DFT results

compound  symmetry  system  theory  compression modulus [GPa]
RuCo4Ni  P3m1  -  MACE-MPA-0 (machine-learned potential)  205
NaAuSe  P63/mmc  on the lattice of NaAuTe  LDA  23
TiTa$_{2}$VC$_{3}$  R3m  -  PET-OMat-S (machine-learned potential)  224
Ga2Al4AsBi5  P3m1  on the lattice of Ga2Al4AsSb5  r2SCAN  66
BaTaCoO$_{6}$  P312  -  MACE-MPA-0 (machine-learned potential)  87
Ti$_{2}$WHf$_{3}$  P4/mmm  -  PBEsol  123
calcium pyroniobate  C2/m  -  MACE-MPA-0 (machine-learned potential)  76
NbIr$_{2}$  Fd$\bar{3}$m  -  r2SCAN  303